According to optB88-vdW, KTlO₂ in #166 has a volume per atom of 16.3 Å3/atom.
According to DFT-HSE06, chalcopyrite silver indium telluride has a calculated VBM–CBM gap of 0.99 eV. In experiments on it, the band gap is 0.96 eV (chalcopyrite).
According to rMS-RPBEl, Al₄SeS₃Cl₄ in #1 (remark: doubtful: it includes the strain energy of another functional's geometry) has an enthalpy of mixing ΔH_mix from the C2/m end members AlSCl and AlSeCl of 1.077 meV/atom.
According to r²SCAN+D3(BJ), La₂Y₂PSbBi₂ in #10 has a calculated VBM–CBM gap of 0.00 eV.
According to N12-SX, Hg2InAlI4 in P1 (+2.25% biaxial strain in the (001) plane) has a calculated VBM–CBM gap of 2.09 eV.
At the HSE03 level, CoPt₈ in #139 (+1.5% biaxial strain parallel to (001)) shows a net magnetic moment μ of 0.52 μB/atom.
According to DFT-r2SCAN, Cu₂Ag₃ in #71 (in the Au₂Ag₃ lattice) (remark: without LO-TO splitting) has a top zone-centre optical mode of 129 cm-1.
According to DFT-r2SCAN, MgPtGa₃ in #107 has a density ρ of 8.059 g/cm^3, an avg. NN distance rNN of 2.591 angstrom, a cell length a of 3.824 angstrom, a cell length c of 12.08 angstrom and an avg. NN distance at the Mg site (16 neighbors) of 3.257 angstrom.
At the PET-MAD-S 1.6 (machine-learned potential) level, Ca₄Zn₃CdSi₄ in #44 shows a bulk elastic modulus of 56 GPa.
According to DFT-PBEsol, HfTa3Nb2C3 in P3m1 (remark: doubtful) has a near-Fermi-level density of states (DOS, window half-width ≈ 0.2 eV) of 0.503 states/eV per atom.
At the DFT-PBEsol level, NiAgTe in #129 shows a bulk elastic modulus of 97 GPa.
According to DFT-r2SCAN, MoPt2-type VNi₂ has a near-Fermi-level density of states (DOS, window half-width ≈ 0.2 eV) of 0.815 states/eV per atom, an average Fermi velocity of 3.646 10⁵ m/s, a polarization-averaged intraband plasma energy of 5.441 eV and a mean ρ0 × λ over crystal directions of 6.851 10⁻¹⁶ Ω m².
At the DFT-r2SCAN level, TiGaSi in #63 shows a cell length a of 3.646 angstrom, a lattice constant b of 13.60 angstrom, a cell length c of 3.617 angstrom, a density ρ of 5.395 g/cm^3 and an avg. NN distance rNN of 2.545 angstrom.
According to DFT-r2SCAN, Hf₂SiN₄ in #164 has a calculated VBM–CBM gap of 0.00 eV.
According to DFT-r2SCAN, Ta₂Al in #139 has a lowest zone-center optical phonon frequency (negative if imaginary) of 145.4 cm-1.
At the rVV10 level, chalcopyrite CuBSe₂ shows a formation energy per atom of -0.08 eV atom⁻¹.
According to AM05, Al₃InPAs₃ in #8 (remark: doubtful: it includes the strain energy of another functional's geometry) has a formation energy per atom of -0.16 eV atom⁻¹.
According to DFT-r2SCAN, Sr₃Ca₃Ag₄Zn₂ in #12 has a volume per atom of 27.2 Å3/atom.
According to DFT-PBEsol, ZnHfO3 in R-3 has a bulk elastic modulus of 169 GPa.
At the optB88-vdW level, LaPdGa₃ in #107 shows a calculated VBM–CBM gap of 0.00 eV.
According to GW (G0W0@r²SCAN), MgCdTe₂ in #115 (+2.4% biaxial strain parallel to (001)) has a calculated VBM–CBM gap of 2.53 eV.
According to DFT-r2SCAN, WC-type ruthenium monoboride (+1% biaxial strain parallel to (10-10)) (remark: without LO-TO splitting) has a top zone-centre optical mode of 530 cm-1.
At the DFT-r2SCAN level, InGa₄AlN₆ in #156 (remark: without LO-TO splitting) shows a top zone-centre optical mode of 784 cm-1.
According to DFT-r2SCAN, TaTiVCu in Ama2 has a density ρ of 9.581 g/cm^3, an avg. NN distance rNN of 2.514 angstrom, a cell length a of 4.857 angstrom, a lattice constant b of 7.015 angstrom, a cell length c of 6.985 angstrom and a mean Ti–neighbor distance (14 nearest neighbors) of 2.859 angstrom.
According to r²SCAN+SOC, Y2Zr2PbSb in Imma (remark: doubtful: it includes the strain energy of another functional's geometry) has an enthalpy of mixing ΔH_mix from the P4/nmm end members YZrPb and YZrSb of -1.782 meV/atom.
According to DFT-r2SCAN, Nb₅Ni in #65 has a cell length a of 4.571 angstrom, a lattice constant b of 13.32 angstrom, a cell length c of 3.303 angstrom, a density ρ of 8.640 g/cm^3, an avg. NN distance rNN of 2.723 angstrom and a minimum first-shell distance around Ni of 2.721 angstrom.
According to PET-OMat-S (machine-learned potential), V₂PdN in #166 has a volume per atom of 11.8 Å3/atom.
According to CHGNet 0.3.0 (machine-learned potential), MgTa₂O₅ in #63 (remark: doubtful: it relaxed to a cell whose proportions differ from the given one's by over 8%) has a lowest zone-center optical phonon frequency (negative if imaginary) of -50.95 cm-1.
According to r²SCAN+SOC, InAl3As2Sb2 in R3m has a formation energy per atom of -0.36 eV atom⁻¹.
At the rVV10 level, I₈BrCl₃ in #1 (-0.75% biaxial strain parallel to (100)) shows an E_strained − E_unstrained of 0.263 meV/atom and a mean biaxial stress (tension positive) of -0.146 GPa.
At the DFT (LDA) level, tantala (Ta₂O₅) in #65 (+1% biaxial strain parallel to (001)) shows an E_strained − E_unstrained of 5.115 meV/atom and a mean biaxial stress (tension positive) of 5.922 GPa.
At the GFN1-xTB (tight binding) level, InAlP₂ in #115 (+1% biaxial strain parallel to (001)) shows an E_strained − E_unstrained of 1.234 meV/atom and a mean biaxial stress (tension positive) of 0.825 GPa.